Crystal; Space group; System; Method; Result
(110)-oriented tetragonal GeMo₂Si₃ surface; P4mm, #99; film 4.6 angstroms in thickness; DFT-PBEsol; near-Fermi-level density of states (DOS, window half-width ≈ 0.2 eV) 0.746 states/eV per atom
(100)-oriented monoclinic RuZr₅ surface; C2/m, #12; film 20.5 angstroms in thickness; DFT-PBEsol; near-Fermi-level density of states (DOS, window half-width ≈ 0.2 eV) 1.200 states/eV per atom
(110)-oriented L10 CoNi surface; -; film 5.1 angstroms in thickness; r2SCAN+SOC; "near-Fermi-level density of states (DOS, window half-width ≈ 0.2 eV) 0.911 states/eV per atom; maximum atom-resolved spin moment 2.090 μB; magnitude of the largest atomic orbital magnetic moment 0.084 μB"
tetragonal Pd₃Sn; I4/mmm, #139; -; DFT-r2SCAN; "near-Fermi-level density of states (DOS, window half-width ≈ 0.2 eV) 0.326 states/eV per atom; mean Fermi velocity ⟨vF⟩ 8.501 10⁵ m/s"